First-principles data

[DFT-r2SCAN] YNiZn4 (P-6m2): formation energy = -0.38 eV atom⁻¹